Calculated properties

* half-Heusler HfRuSb, r2SCAN-relaxed structure: PBEsol + Boltzmann transport with a constant mean free path (remark: the same calculation in r2SCAN missed its lab check) apparent carrier density 1/(e·abs(⟨RH⟩)) at 295 K 2.80 ×10²² cm⁻³, ratio of Hall mobility to mean free path (in nm) at 295 K 2.14 cm²/Vs
* bare Ru(0001), reaction Ru(chd)(CO)3 → Ru(chd)(CO)3* (between the inhibitors; Ru(chd)(CO)3 = tricarbonyl(1,3-cyclohexadiene)ruthenium) at a full inhibitor layer of ethanol (bound by EtOH → C2H5O* + ½ H2; 5.7 per nm²), less one molecule per cell,, 1.57 nm² cell, gas at 10 Pa: transition-state theory on optB88-vdW//r2SCAN+rVV10 (remark: not checked against measurements; from a constrained structure, not a true saddle; other bonds change too; the top may be a constrained point on the way into the layer; with estimated vibrations) log10 of the net rate per site in s⁻¹ at 150 °C, ignoring competing reactions -8.2, log10 of the net rate per site in s⁻¹ at 250 °C, ignoring competing reactions -7.3, log10 of the net rate per site in s⁻¹ at 350 °C, ignoring competing reactions -6.7